Calculated properties

Crystal; Case; Functional; Remark; N↑ − N↓ summed over all B atoms [electrons]; N↑ − N↓ summed over all Mg atoms [electrons]; N↑ − N↓ summed over all N atoms [electrons]
cubic BN; Mg substitutional on B, net charge +1, S = 1 spin state, roughly trigonal (C_3v); DD-PBE0 on HSE06 geometries; probably depends on the cell's size; -0.03; 0.04; 1.99